Calculated properties

[PBEsol] FeMnSi4 (space group I422, tetragonal), fixed MnFeGe4 cell: magnetization M = 0.39 μB/atom
[PBE] CoFe3 (space group R-3m, rhombohedral), +0.5% axial strain in the [11-20] direction (remark: doubtful): magnetization M = 1.39 μB/atom; vs expt.: unstrained CoFe3 (phase not stated): saturation moment per atom = 2.5 μB (approximate peak value of Fe-Co alloys near this composition)